Computed values

crystal & space group & system & theory & result \\
\hline
rhombohedral Sc(HCO$_{2}$)$_{3}$ & R$\bar{3}$c & - & r2SCAN+rVV10 & specific isochoric heat capacity c$_{v}$ at T = 298 K 0.965 kJ/(kg K) \\
orthorhombic Cs$_{2}$Pt$_{3}$S$_{4}$ & Fmmm & at T = 600 K & r2SCAN+rVV10 & κ-weighted median phonon group velocity for transport along the most conductive direction 1.4 km/s; median phonon lifetime (heat-carrying modes, κ$_{max}$ direction) 4.7 ps \\
monoclinic La$_{2}$MnNiO$_{6}$ & P2$_{1}$/c & - & r2SCAN+U and HSE06 & electronic contribution to the dielectric constant 5.73; vibrational part of the static dielectric constant 17.2; refractive index 2.39; birefringence δ 0.032; reflectance in the transparent region below the gap 0.169; electronic polarizability 17.1 Å³ per formula unit \\
cubic Rh$_{2}$Te$_{4}$Zn & Fd$\bar{3}$m & - & r2SCAN+rVV10 & first moment of the normalized phonon density of states 146 cm^-1; Debye temperature from the mean phonon frequency 280 K; max. phononic bandgap width 9 cm^-1; ZPE 27.2 meV per atom; specific isochoric heat capacity c$_{v}$ at T = 298 K 0.213 kJ/(kg K) \\
rhombohedral FeRu$_{3}$Y$_{2}$ & R$\bar{3}$m & - & PBEsol & current-weighted electron mean free path at 300 K 4.6 nm; transport spin polarization P (majority minus minority) 34 % \\
tetragonal Se$_{2}$Sn & I$\bar{4}$2d & at T = 300 K & r2SCAN+rVV10 & percentage ratio of third-order to harmonic forces under classical thermal sampling 18; percentage share of four-phonon interactions in the scattering of heat-conducting phonons 20; off-diagonal contribution to lattice thermal conductivity in percent 4 \\
monoclinic AsBePSi & Cc & conduction-band electrons & HSE06+SOC & maximum power factor divided by relaxation time at 300 K 11 ×10¹⁰ W/(m K² s); maximum power factor divided by relaxation time at 600 K 30 ×10¹⁰ W/(m K² s); maximum power factor divided by relaxation time at 900 K 56 ×10¹⁰ W/(m K² s) \\
delafossite CuInO$_{2}$ & R$\bar{3}$m & - & HSE06+SOC & n$_{i}$ at 900 K 6.6e+15 per cm³ \\